Simulation summary

## In-Ga-O in the amorphous phase (In:Ga at. ratio 2:1), H atom (neighbours Ga at 1.56 Å (which has 3 O), In at 2.22 Å (4 O); nearest O at 2.43 and 2.44 Å) at an O vacancy with one H 2.8 Å away (charge -1; as H on metal; the missing O was bonded to 2 In and 2 Ga; the metals nearest to the vacant site are In at 1.8 Å, Ga at 1.9 Å, In at 2.2 Å, Ga at 2.5 Å and Ga at 3.6 Å)
DFT-r2SCAN results
remark: such values missed their lab check, which had only other elements; a learned potential made the glass; metals trap two of the electrons, and in HSE06 such forms are almost never as stable as charge +1; includes a lasting rearrangement of the glass
nuclear quadrupole coupling constant C_Q of ²H: 0.085 MHz
EFG asymmetry parameter η: 0.12

## hydrogenated a-SiC containing 42 atom % H (Si$_{40}$C$_{44}$H$_{60}$ supercell), reaction Si-H + HBr → Si-Br + H2 of one molecule with one Si-H bond, at one 1.48 Å bond picked as typical, with the attacked Si bonded to 1 H, 1 C and 2 Si, and the leaving H to 1 Si
PBE0-D3(BJ) on r²SCAN+rVV10 geometries results
remark: barely checked against measurements; the glass is a bond-switching model; probably about 0.2 eV too low, to judge by coupled cluster on molecules; the highest of 2 saddles; includes a lasting rearrangement of the glass; a higher saddle may lie on the way
energy of the activated complex relative to the free gas and the bare glass: 1.64 eV

## hydroxylated α-quartz SiO$_{2}$(0001) with 9.7 geminal Si–OH per nm², band of the bend of OH bonded to Si (the lower in wavenumber of 2 such; 3 modes per cell), 1.4 nm² cell
r²SCAN+rVV10 results
remark: not checked against measurements
IR band intensity per simulation cell (electric field along the surface normal): 190 km/mol

## bare Pt(111), W atom (in Cl4W; bonded to 4 Cl, and to 3 Pt of the surface) of the adsorbed product of the step WCl5 → WCl4* + Cl*, coverage 0.94 per nm²
r²SCAN+rVV10 results
remark: the program warned about the relaxation's electronic state; the product may have lower forms
smallest bonded W–Cl distance: 2.28 angstrom
maximum W–Cl bond length: 2.63 angstrom
closest W–Pt contact distance to the surface: 2.57 angstrom
longest W–Pt(surf) bond length: 2.63 angstrom
vertical offset Δz from the highest non-H atom of the pre-adsorption surface: 2.2 angstrom

## clean (110)-oriented In$_{0.5}$Ga$_{0.5}$As surface, surface Ga atom (bonded to 3 As, and to F of the adsorbate; 2.7 Å below the adsorbate-free surface's top heavy atom) beside reacted NF3 (split into F2N (on As) and F (on Ga and In)), coverage 0.69 per nm²
HSE06 ΔSCF on r²SCAN+rVV10 geometries results
remark: its lab check passed, but had no case like this; the alloy is an ordered stand-in; other products may be lower
binding energy offset of the gallium 2p3/2 photoemission peak from the substrate's own peak: 0.32 eV

## Sb(N(CH$_{3}$)$_{2}$)3 + NH$_{2}$ → Sb(CH$_{3}$NCH$_{2}$)(N(CH$_{3}$)$_{2}$)2 + NH$_{3}$ in the gas phase
PBE0-D3(BJ)//ωB97X-D3(BJ) results
remark: the same calculation in ωB97M-V missed its lab check on activation energies
enthalpic barrier at 298 K from infinitely separated reactants along the doublet reaction path: -6.4 kJ mol⁻¹

## silicon-I, point defect Pd$_{Si}$, in the growth that favours it most, with chemical potentials relative to the elements of -1.02 eV for Pd and 0 eV for Si
r²SCAN with HSE06 band edges results
remark: not checked against measurements
formation energy at the VBM for charge state +2: 1.73 eV
formation energy at the VBM for charge state +1: 1.75 eV

## monoclinic gallium oxide, Mg$_{Ga}$-Si$_{Ga}$ associate, charge +1, spin 1/2, on the Ga site with 4 O at a mean 1.84 Å and the Ga site with 6 O at a mean 2.00 Å, about C1 symmetry, nucleus: Si with 4 O at 1.64 to 1.66 Å, part of the defect, 4.48 Å from the atom with the most spin
DFT-HSE06 results
remark: the isotropic part lacks core polarization
²⁹Si A-tensor principal component of least magnitude: 0.25 MHz
intermediate-magnitude principal value of the ²⁹Si hyperfine tensor: 0.28 MHz
²⁹Si HF tensor principal value A$_{ii}$ (largest in magnitude): -0.39 MHz

## (21$\bar{3}$1) twin in hcp Ru doped with Ni at the boundary, one solute atom per 0.93 nm²
DFT-r2SCAN results
remark: not checked against measurements; the host has moments that may be an artifact
solute segregation energy at the fracture surface, lowest-energy site of both surfaces, relative to a substitutional site in bulk Ru (negative means attraction to the surface): -0.89 eV

## cluster of 5 aluminum atoms on hydroxylated monoclinic HfO$_{2}$($\bar{1}$11) with 2.3 terminal OH per nm² and 2.3 bridging OH per nm², lowest form found, unreacted with the surface
r²SCAN+rVV10 results
remark: this method missed its lab check
energy released per atom when isolated adatoms aggregate into the cluster (positive if exothermic): 0.35 eV
detachment energy of one atom to an isolated adatom: 0.58 eV
formation energy per atom relative to the bulk metal: 0.95 eV
per-atom atomization energy of the supported cluster, to free atoms and the bare surface: 2.79 eV

## bare Al(111), reaction MoOCl4 → MoOCl3* + Cl* (dissociative adsorption), 1.10 nm² cell
rev-vdW-DF2//r²SCAN+rVV10 results
remark: not checked against measurements
ΔE$_{ads}$ before reaction (negative if bound): -3.21 eV

## wurtzite gallium nitride, Si$_{Ga}$-H$_{i}$ associate, net spin 1 μB at charge +1 and 0 μB at charge 0
DD-r²SCAN results
remark: one charge is never the lowest (negative U); the pair isn't bound at some charges
configuration coordinate displacement ΔQ for the +1/0 transition: 1.92 amu^½ Å
maximum atomic displacement between charge states +1 and 0: 0.28 angstrom

## elementary step RuCl4* → RuCl3* + Cl* on RuSi(110) (CsCl structure, Ru/Si termination) precovered with 12.3 H nm⁻², 0.97 nm² cell
optB88-vdW//rev-vdW-DF2 results
remark: the same calculation in rev-vdW-DF2 missed its lab check on clean surfaces' barriers; the saddle has no imaginary mode on a rigid slab; the layer rearranges into a higher form than its reference, and a lower one may exist
transition-state energy relative to the gas-phase reactant: -1.71 eV
transition-state energy relative to that on the clean surface, both referenced to the gas phase: 2.16 eV

## dissociation of adsorbed SiBr$_{3}$CH$_{3}$ into adsorbed SiBr$_{2}$CH$_{3}$ and Br on Mo/Si-terminated tetragonal MoSi$_{2}$(110)
r²SCAN+rVV10//rev-vdW-DF2 results
remark: not checked against measurements
ΔE of reaction with adsorbates at infinite separation: -0.45 eV

## gas-phase protolysis Mo((CH3)3CN)2Cl2 + CH3OH → Mo((CH3)3CN)2(CH3O)Cl + HCl
r²SCAN-D4//ωB97X-D3(BJ) results
remark: the same calculation in ωB97M-V missed its lab check on activation energies; the saddle lies below the separated products
activation enthalpy at 298 K relative to the separated reactants on the singlet surface: 18.7 kJ mol⁻¹

## Sr-doped polar orthorhombic HfO$_{2}$ (Pca2₁) with Sr on 6.25% of cation sites and charge-compensating vacancies on 3.12% of O sites, (001) film at +2% biaxial strain, one quasi-random Hf30Sr2O62 cell, uniform polarization reversal with oxygen crossing the cation planes, through Pbcm
DFT-r2SCAN results
remark: the same calculation in r2SCAN+rVV10 missed its lab check; real films switch at far lower fields
E$_{c}$ (intrinsic, max. path slope, forward): 18.4 MV/cm
E$_{c}$ (intrinsic, max. path slope, backward): 18.4 MV/cm